Calculated properties

Within r²SCAN, a neutral vacancy on the oxygen sublattice (V_{O}) (next to 3 Al and 1 Cu) in trigonal ScCu2AlO4 (P-3m1, #164) (periodic cell with 32 atoms) is found to have an average outward breathing displacement of the defect's nearest neighbours of -0.088 angstrom and a maximum atomic displacement in the host lattice of 0.388 angstrom.